First-principles data

We ran HSE06 on tetragonal Pb4CaTeSe4 (I4/m) and found that its E_mix (ref. CaPb4Te5 and CaPb4Se5, both I4/m) is 15.92 meV per atom. When rhombohedral GeSb2Te4 (R3m) is calculated with r2SCAN+rVV10, the calculated Eg (direct) is 0.276 eV. We ran r2SCAN+D4 on a neutral H interstitial in cubic Sr-Ag compound Sr4Ag (Pm-3m) (supercell size: 35 atoms) and found that its DOS near EF (about ±0.4 eV) is 0.953 states/eV per atom. We ran SevenNet-0 (machine-learned potential) on the (10-10) surface plane of hexagonal Mg-Ir-Rh-In compound Mg3Ir2RhIn3 (P-62m) (d_slab = 6.6 Å) and found that its surface energy σ is 1.17 J m-2. When tetragonal Ir-In-Sn compound Ir5In2Sn5 (I4mm) is calculated with HSE06 (remark: doubtful: the average over energy may be far from the value at the Fermi level itself, and can even change the other way), the DOS near EF (about ±0.4 eV) is 0.334 states/eV per atom. When Hf substituting for V (site 2 of 2) in Sc3VO6 (R-3) (1 in 4) is calculated with HSE06, the calculated HOMO-LUMO gap is 0.906 eV, the total spin moment ms of the cell is 7 μ_B and the maximum local spin moment is 2.545 μ_B. We ran LDA on the (11-20) surface plane of rhombohedral Ni-Cu-Al compound Ni2CuAl2 (R3m) (d_slab = 8.0 Å) and found that its electron work function is 4.47 eV. When the (010) surface plane of monoclinic KAsF6 (C2/m) (d_slab = 11.5 Å) is calculated with HSE06, the surface energy σ is 0.06 J m-2. When the (101) surface plane of tetragonal La2NiAl4Ge2 (lanthanum nickel aluminum germanide) (I4/mmm) (d_slab = 16.6 Å) is calculated with vdW-DF3-opt1, the electron work function is 3.66 eV. When a (100) thin film of AuGeTe4 (approximately 10 Å thick, indexed in the ordered unit cell, with S on the outermost Te sites) is calculated with HSEsol+SOC, the calculated energy gap is 0.00 eV. When the (110) surface plane of tetragonal Ta-Mn-Al compound TaMn4Al3 (P4/mmm) (d_slab = 6.3 Å) is calculated with PBEsol, the electron work function is 4.75 eV. We ran r2SCAN+D3(BJ)-ATM on Cl substituting for Se (site 1 of 2) in Y8C3NSe4 (R-3m) (1 in 8) and found that its DOS near EF (about ±0.4 eV) is 0.211 states/eV per atom. When a neutral H interstitial in monoclinic RbBe2F5 (rubidium beryllium fluoride) (C2) (supercell size: 32 atoms) is calculated with r²SCAN, the total spin moment ms of the cell is 1 μ_B and the maximum local spin moment is 0.790 μ_B. We ran PET-OMat-S (machine-learned potential) on the (110) surface plane of orthorhombic Ca3FeN3 (calcium iron nitride) (Cmcm) (d_slab = 12.8 Å) and found that its surface energy σ is 1.12 J m-2. When tetragonal MoRu2Si (molybdenum ruthenium silicide) (P4/mmm) is calculated with OFR2, the calculated energy gap is 0.00 eV. We ran r2SCAN+D4 on a substitutional Sb impurity at the Se site in tetragonal MgCdSe2 (magnesium cadmium selenide) (P-4m2) (1 in every 16 substituted) and found that its total spin moment ms of the cell is 1 μ_B and its maximum local spin moment is 0.340 μ_B. When Er (P63/mmc) is calculated with LDA+U, the DOS near EF (about ±0.2 eV) is 1.861 states/eV per atom, the mean carrier speed at the Fermi energy is 1.584 10⁵ m/s, the spin polarization around the Fermi energy is -55.68 % and the maximum local spin moment is 2.063 μ_B. In the lab, Er (P63/mmc) shows an ordered moment of 9 μB (hcp, for Er, neutron diffraction). We ran HSE06 on the (10-11) surface plane of trigonal SrAg2Te2 (strontium silver telluride) (P-3m1) (d_slab = 10.6 Å) and found that its calculated energy gap is 1.96 eV. We ran rVV10 on a substitutional Ga impurity at the Zr site in monoclinic ZrS3 (zirconium sulfide) (P21/m) (1 in every 8 substituted) and found that its total spin moment ms of the cell is 1 μ_B and its maximum local spin moment is 0.134 μ_B. We ran HISS on the (110) surface plane of monoclinic IrNi3B2 (iridium nickel boride) (C2/m) (d_slab = 10.1 Å) and found that its DOS near EF (about ±0.2 eV) is 0.321 states/eV per atom. We ran WC on a neutral Pd vacancy in Fe4Pt3Pd (P4/mmm) (32-atom cell) and found that its DOS near EF (about ±0.4 eV) is 0.768 states/eV per atom, its spin polarization around the Fermi energy is -48.22 %, its total spin moment ms of the cell is 52.74 μ_B and its maximum local spin moment is 2.942 μ_B. When the (111) surface plane of cubic La-Ni-Ga compound La2NiGa6 (Fm-3m) (d_slab = 10.2 Å) is calculated with r2SCAN+rVV10, the surface energy σ is 1.39 J m-2. We ran r²SCAN on the (100) surface plane of tetragonal Sr-Sc-In compound SrScIn (P4/nmm) (d_slab = 7.4 Å) and found that its average distance from each atom to its closest neighbor is 3.053 Å, its film thickness (nucleus to nucleus) is 4.872 Å and its smallest interatomic separation is 2.876 Å. We ran r2SCAN+rVV10 on a neutral Mo vacancy in Hf2Mo3Cr (R-3m) (24-atom cell, from the pure elements) and found that its formation energy E_f is 3.81 eV.